DFT results

Crystal; Space group; Case; Method; Remark; Result
Sc2InO; No. 194; temperature: 300, grain: 20; Boltzmann equation in r²SCAN; -; "average frequency-normalised phonon linewidth at room temperature (Boltzmann transport, r2SCAN) 0.74 %; proportion of κ_L due to wave-like phonon tunnelling at room temperature (Boltzmann equation, r2SCAN) 0.61 %"
Cd2Zn; No. 225; -; Boltzmann equation in r²SCAN; -; average frequency-normalised phonon linewidth at room temperature (Boltzmann transport, r2SCAN) 10.35 %
MgHg2Se3; No. 44; -; Boltzmann equation in r²SCAN+rVV10; -; average frequency-normalised phonon linewidth at room temperature (Boltzmann transport, r2SCAN) 9.92 %
Pb2EuI6; No. 162; temperature: 300; Boltzmann equation in r²SCAN+rVV10; -; "average frequency-normalised phonon linewidth at room temperature (Boltzmann transport, r2SCAN) 3.46 %; proportion of κ_L due to wave-like phonon tunnelling at room temperature (Boltzmann equation, r2SCAN) 10.16 %"
BaCuCl3; No. 63; temperature: 300; Boltzmann equation in r²SCAN+rVV10; -; average frequency-normalised phonon linewidth at room temperature (Boltzmann transport, r2SCAN) 9.40 %
Y4Ga2O; I4/mmm; temperature: 300; Boltzmann equation in r²SCAN; -; average frequency-normalised phonon linewidth at room temperature (Boltzmann transport, r2SCAN) 22.18 %
La3GaTe2; C2/m; temperature: 300; Boltzmann equation in r²SCAN; -; "average frequency-normalised phonon linewidth at room temperature (Boltzmann transport, r2SCAN) 0.56 %; proportion of κ_L due to wave-like phonon tunnelling at room temperature (Boltzmann equation, r2SCAN) 3.17 %"
Sc2SeS2; No. 164; -; Boltzmann equation in r²SCAN+rVV10; -; average frequency-normalised phonon linewidth at room temperature (Boltzmann transport, r2SCAN) 31.30 %
tetragonal barium dioxide; -; -; Boltzmann equation in r²SCAN; -; average frequency-normalised phonon linewidth at room temperature (Boltzmann transport, r2SCAN) 14.62 %
Sc2TiO5; No. 62; temperature: 300, grain: 20; Boltzmann equation in r²SCAN; -; average frequency-normalised phonon linewidth at room temperature (Boltzmann transport, r2SCAN) 14.70 %
Tl4SnSe4; No. 14; -; Boltzmann equation in r²SCAN+rVV10; -; average frequency-normalised phonon linewidth at room temperature (Boltzmann transport, r2SCAN) 8.62 %
Rb4TeO5; No. 79; -; Boltzmann equation in r²SCAN; -; average frequency-normalised phonon linewidth at room temperature (Boltzmann transport, r2SCAN) 45.99 %
tetragonal thallium indium selenide; -; -; Boltzmann equation in r²SCAN; -; average frequency-normalised phonon linewidth at room temperature (Boltzmann transport, r2SCAN) 14.85 %
Hg3In4S; R-3m; temperature: 300, grain: 20; Boltzmann equation in r²SCAN+rVV10; -; average frequency-normalised phonon linewidth at room temperature (Boltzmann transport, r2SCAN) 13.90 %
Co4MnS8; No. 216; temperature: 300; Boltzmann equation in r²SCAN; -; "average frequency-normalised phonon linewidth at room temperature (Boltzmann transport, r2SCAN) 0.55 %; proportion of κ_L due to wave-like phonon tunnelling at room temperature (Boltzmann equation, r2SCAN) 1.19 %"
Hg3SeS2; Fdd2; -; Boltzmann equation in r²SCAN+rVV10; -; average frequency-normalised phonon linewidth at room temperature (Boltzmann transport, r2SCAN) 21.05 %
HfMoC2; P63/mmc; temperature: 300, grain: 20; Boltzmann equation in r²SCAN; -; "average frequency-normalised phonon linewidth at room temperature (Boltzmann transport, r2SCAN) 0.21 %; proportion of κ_L due to wave-like phonon tunnelling at room temperature (Boltzmann equation, r2SCAN) 0.11 %"
CaInBr3; No. 63; -; Boltzmann equation in r²SCAN; -; average frequency-normalised phonon linewidth at room temperature (Boltzmann transport, r2SCAN) 36.70 %
Mg3MnTe4; No. 164; temperature: 300, grain: 50; Boltzmann equation in r²SCAN; -; "average frequency-normalised phonon linewidth at room temperature (Boltzmann transport, r2SCAN) 5.51 %; proportion of κ_L due to wave-like phonon tunnelling at room temperature (Boltzmann equation, r2SCAN) 14.08 %"
platinum(IV) selenide (PtSe2); No. 164; temperature: 300; Boltzmann equation in r²SCAN+rVV10; relaxed again to a c axis 10% shorter than its try's; "average frequency-normalised phonon linewidth at room temperature (Boltzmann transport, r2SCAN) 0.31 %; proportion of κ_L due to wave-like phonon tunnelling at room temperature (Boltzmann equation, r2SCAN) 0.21 %"
CuMg14AlO16; No. 47; -; Boltzmann equation in r²SCAN; -; "average frequency-normalised phonon linewidth at room temperature (Boltzmann transport, r2SCAN) 2.96 %; r2SCAN direction-averaged lattice thermal conductivity κ_L at room temperature 9.33 W m⁻¹ K⁻¹"
caesium auride oxide (Cs3AuO); No. 194; -; Boltzmann equation in r²SCAN+rVV10; -; average frequency-normalised phonon linewidth at room temperature (Boltzmann transport, r2SCAN) 11.32 %
AgSbTe; C2/m; -; Boltzmann equation in r²SCAN; -; average frequency-normalised phonon linewidth at room temperature (Boltzmann transport, r2SCAN) 17.28 %
Tl2SiSe3; No. 2; -; Boltzmann equation in r²SCAN+rVV10; -; average frequency-normalised phonon linewidth at room temperature (Boltzmann transport, r2SCAN) 8.53 %
normal spinel zinc iron oxide; -; temperature: 300; Boltzmann equation in r²SCAN; -; "average frequency-normalised phonon linewidth at room temperature (Boltzmann transport, r2SCAN) 2.92 %; proportion of κ_L due to wave-like phonon tunnelling at room temperature (Boltzmann equation, r2SCAN) 3.73 %"
Ni3Ga7; No. 229; temperature: 300; Boltzmann equation in r²SCAN; -; "average frequency-normalised phonon linewidth at room temperature (Boltzmann transport, r2SCAN) 3.58 %; proportion of κ_L due to wave-like phonon tunnelling at room temperature (Boltzmann equation, r2SCAN) 12.02 %"
AuGaTeSe; No. 9; -; Boltzmann equation in r²SCAN+rVV10; -; average frequency-normalised phonon linewidth at room temperature (Boltzmann transport, r2SCAN) 13.10 %
ordered Hg0.4Cd0.4Zn0.2Se; No. 119; -; Boltzmann equation in r²SCAN+rVV10; -; average frequency-normalised phonon linewidth at room temperature (Boltzmann transport, r2SCAN) 11.62 %
GdAuTe2; No. 113; -; Boltzmann equation in r²SCAN+rVV10; -; average frequency-normalised phonon linewidth at room temperature (Boltzmann transport, r2SCAN) 17.38 %
ordered Sr0.75Ca0.25O; No. 221; -; Boltzmann equation in r²SCAN; -; average frequency-normalised phonon linewidth at room temperature (Boltzmann transport, r2SCAN) 20.10 %
Li2SrBr4; No. 62; temperature: 300; Boltzmann equation in r²SCAN+rVV10; -; average frequency-normalised phonon linewidth at room temperature (Boltzmann transport, r2SCAN) 24.05 %
Nd3GaTe2; C2/m; temperature: 300; Boltzmann equation in r²SCAN; -; "average frequency-normalised phonon linewidth at room temperature (Boltzmann transport, r2SCAN) 0.55 %; proportion of κ_L due to wave-like phonon tunnelling at room temperature (Boltzmann equation, r2SCAN) 2.93 %"